compound & system & theory & remark & result \\
\hline
bilayer of H-MoSTe (S-Mo-Te from the bottom) sliding from AbA BcB to AbA CaC stacking & anion positions in capital letters, lowest atomic plane first & r²SCAN+rVV10 & not checked against measurements; rough, as the gap is nearly or fully closed & change in the electrostatic potential step (top vacuum minus bottom vacuum) 18.3 mV; out-of-plane 2D switchable polarisation (magnitude of ΔP$_{z}$/2) 0.081 pC/m; interlayer binding energy (in AbA BcB stacking) 23.25 meV/Å²; interlayer sliding barrier, starting from the AbA BcB stacking 23.42 meV per unit cell; sliding barrier per area (out of AbA BcB stacking) 2.410 meV/Å²; sliding energy barrier from AbA CaC stacking 9.55 meV per unit cell \\
bilayer of α-In2Se3-type Al2Se3 (fourfold side down) sliding from AbBcA BaAcB to AbBcA CbBaC stacking & anion positions in capital letters, lowest atomic plane first & optB86b-vdW & not checked against measurements; rough, as the gap is nearly or fully closed & change in the electrostatic potential step (top vacuum minus bottom vacuum) 10.2 mV; out-of-plane 2D switchable polarisation (magnitude of ΔP$_{z}$/2) 0.045 pC/m \\
180°-twisted heterobilayer of CdCl$_{2}$ atop SnSe$_{2}$ sliding from the stacking sequence AbC AcB to AbC BaC & bottom-up stacking notation, uppercase anions, strained into a commensurate 1×1 cell & HSE06-D3(BJ) on r²SCAN+rVV10 geometries & not checked against measurements & change in the electrostatic potential step (top vacuum minus bottom vacuum) 7.9 mV; out-of-plane 2D switchable polarisation (magnitude of ΔP$_{z}$/2) 0.035 pC/m \\